Simulation summary

M'-gadolinium tantalate, vanadium dopant on a tantalum site, substitution level 1/4
functional: SOGGA
remark: doubtful: it includes the strain energy of another functional's geometry
substitution energy: 2.06 eV

In8Al2AsPSb8 (C222)
functional: PBEsol
energy of mixing from In4AlPSb4 and In4AlAsSb4 in the I-4m2 structure: -0.401 meV/atom

Ba6Pt2Au (10-10) surface (P-31m, no. 162), 6.8 Å thick layer
functional: HSE06
remark: doubtful: it includes the strain energy of another functional's geometry
surface energy: 0.49 J/m2

L12 VIr3 (311) surface, 6.9 Å thick layer
functional: r2SCAN
surface energy: 3.43 J/m2